crystal  space group  method  result
Ba2RhPdBi4  Amm2  r²SCAN+rVV10  single-crystal elastic constant C11 97.7 GPa; single-crystal elastic constant C12 40.4 GPa; single-crystal elastic constant C13 51.7 GPa; single-crystal elastic constant C22 73.7 GPa; single-crystal elastic constant C23 36.9 GPa; single-crystal elastic constant C33 92.3 GPa
Sc5Se5S2  No. 12  r2SCAN  single-crystal elastic constant C46 0.7 GPa